Computed values

PET-MAD-S 1.6 (machine-learned potential) run on TiMoGeSi3 (C2, monoclinic), -2.25% (001) biaxial strain finished: E_strain = 14.30 meV per atom, mean biaxial stress (tension positive) = -7.645 GPa
PBEsol run on SnGeSi4 (Imm2, orthorhombic), +0.5% (001) biaxial strain finished: E_strain = 0.448 meV per atom, mean biaxial stress (tension positive) = 0.669 GPa
PET-MAD-S 1.6 (machine-learned potential) run on MgCdSnGeO6 (R3, rhombohedral), uniaxial strain ε = +1% along [1-100] finished: E_strain = 0.838 meV per atom, uniaxial stress (+ tensile, − compressive) = 2.526 GPa
rev-vdW-DF2 run on VPbS2 (P63/mmc, hexagonal), -2% (11-20) biaxial strain finished: E_strain = 9.887 meV per atom, mean biaxial stress (tension positive) = -3.986 GPa
Tersoff (force field) run on GeSi5 (I-4m2, tetragonal), -0.5% (110) biaxial strain finished: E_strain = 0.460 meV per atom, mean biaxial stress (tension positive) = -0.725 GPa
PBE run on Fe2CoNi (P4/mmm, tetragonal), (001) plane strained biaxially by -2.25%, remaining dimensions unchanged (remark: doubtful) finished: E_strain = 15.35 meV per atom
PET-OMAD-S (machine-learned potential) run on TaNb3C2N2 (Pmm2, orthorhombic), +1.5% (001) biaxial strain finished: E_strain = 9.374 meV per atom, mean biaxial stress (tension positive) = 8.960 GPa
LDA run on In2GaAlSb4 (Cm, monoclinic), +1.5% (001) biaxial strain finished: E_strain = 3.678 meV per atom, mean biaxial stress (tension positive) = 1.244 GPa
Stillinger-Weber (force field) run on HgCd2Zn2S5 (R3m, rhombohedral), +2% (0001) biaxial strain finished: E_strain = 8.089 meV per atom, mean biaxial stress (tension positive) = 2.771 GPa
PBEsol run on Cu2InAlO4 (P-3m1, trigonal), +1% (10-10) biaxial strain finished: E_strain = 2.432 meV per atom, mean biaxial stress (tension positive) = 3.283 GPa
Stillinger-Weber (force field) run on Cd3STe2 (I-4m2, tetragonal), +1% (100) biaxial strain finished: E_strain = 1.681 meV per atom, mean biaxial stress (tension positive) = 0.869 GPa
MACE-MPA-0 (machine-learned potential) run on PtS (P42/mmc), +3% biaxial strain in the (100) plane, other dimensions held finished: E_strain = 33.24 meV per atom, mean biaxial stress (tension positive) = 8.680 GPa
r2SCAN run on NaNbN2 (R-3m, rhombohedral), uniaxial strain ε = +2% along [1-100] finished: E_strain = 5.658 meV per atom, uniaxial stress (+ tensile, − compressive) = 7.719 GPa
MACE-MPA-0 (machine-learned potential) run on Rh2Cu (I4/mcm, tetragonal), +1% (100) biaxial strain finished: E_strain = 0.125 meV per atom, mean biaxial stress (tension positive) = 0.034 GPa
SevenNet-0 (machine-learned potential) run on W3MoGeSi7 (I4mm, tetragonal), -1.5% (110) biaxial strain finished: E_strain = 5.577 meV per atom, mean biaxial stress (tension positive) = -4.324 GPa
PET-OMAD-S (machine-learned potential) run on Ti5Nb (Pmm2, orthorhombic), -1% (001) biaxial strain finished: E_strain = 2.204 meV per atom, mean biaxial stress (tension positive) = -2.180 GPa
PET-OMAD-S (machine-learned potential) run on anatase TiO2 (I41/amd), +2.4% biaxial strain in the (001) plane finished: E_strain = 11.30 meV per atom, mean biaxial stress (tension positive) = 6.790 GPa
PET-MAD-S 1.6 (machine-learned potential) run on Sr2Bi2O4BrCl (Amm2, orthorhombic), (001) plane strained biaxially by -2.25%, remaining dimensions unchanged finished: E_strain = 10.50 meV per atom, mean biaxial stress (tension positive) = -3.771 GPa
PBEsol run on ordered Zr0.5Ti0.5O2 (Cmmm, orthorhombic), -0.8% (100) biaxial strain finished: E_strain = 2.677 meV per atom, mean biaxial stress (tension positive) = -4.356 GPa
PBEsol run on Na5Cl4Br (R-3m), -0.75% biaxial strain in the (0001) plane finished: E_strain = 0.574 meV per atom, mean biaxial stress (tension positive) = -0.337 GPa
PET-OMAD-S+D3(BJ) (machine-learned potential) run on BaSrZr2O6 (Fm-3m, cubic), (001) plane strained biaxially by -2.4%, remaining dimensions unchanged finished: E_strain = 22.66 meV per atom, mean biaxial stress (tension positive) = -11.45 GPa
MACE-MPA-0 (machine-learned potential) run on Sb2Se2Te, 2D slab, biaxially strained in plane by +1.5% finished: E_strain = 2.778 meV per atom, average in-plane stress (tensile positive) = 0.953 N/m
PBEsol run on ordered HgS0.5Se0.5 (P3m1, trigonal), -1.2% (0001) biaxial strain finished: E_strain = 2.370 meV per atom, mean biaxial stress (tension positive) = -1.030 GPa
PBE run on ordered Sn1.5Ge1.5As4 (R3, rhombohedral), uniaxial strain ε = -2% along [0001] finished: E_strain = 2.210 meV per atom, uniaxial stress (+ tensile, − compressive) = -1.327 GPa
PET-OMat-S+D3(BJ) (machine-learned potential) run on CdCl2 (R-3m, rhombohedral), -1.5% (0001) biaxial strain finished: E_strain = 2.398 meV per atom, mean biaxial stress (tension positive) = -1.039 GPa
PBEsol run on ordered PbS0.2Se0.8 (I4/mmm, tetragonal), -2.25% (110) biaxial strain finished: E_strain = 14.66 meV per atom, mean biaxial stress (tension positive) = -3.880 GPa
PET-OMAD-S+D3(BJ) (machine-learned potential) run on 2H-WSe2 (P63/mmc), +4.5% biaxial strain in the (0001) plane, other dimensions held finished: E_strain = 58.54 meV per atom, mean biaxial stress (tension positive) = 10.05 GPa
MACE-MPA-0+D3(BJ) (machine-learned potential) run on HfPtSSe3, 2D slab, biaxially strained in plane by +2% finished: E_strain = 7.796 meV per atom, average in-plane stress (tensile positive) = 1.603 N/m
PET-OMAD-S (machine-learned potential) run on Co2C (Pnnm, orthorhombic), +2.4% (001) biaxial strain finished: E_strain = 12.94 meV per atom, mean biaxial stress (tension positive) = 9.152 GPa
MACE-MPA-0 (machine-learned potential) run on Hf2Ti3CN4 (R3m, rhombohedral), -1% (0001) biaxial strain finished: E_strain = 3.527 meV per atom, mean biaxial stress (tension positive) = -5.401 GPa
r2SCAN run on Pt2CuAl5 (Pm, monoclinic), (010) plane strained biaxially by +3%, remaining dimensions unchanged (remark: doubtful) finished: E_strain = 25.14 meV per atom
PET-MAD-S 1.6 (machine-learned potential) run on rock-salt ZrC (Fm-3m), +0.8% biaxial strain in the (110) plane finished: E_strain = 2.372 meV per atom, mean biaxial stress (tension positive) = 3.598 GPa